First-principles data

- Li₃Cr₂Zn₃ (P4mm, #99), (001) biaxial strain, ε = +0.5%: LDA mean density of states in a window of roughly ±0.2 eV centred on EF 0.537 states/eV per atom, spin polarisation in the vicinity of the Fermi level -17.90 %, largest on-site spin moment 3.785 μB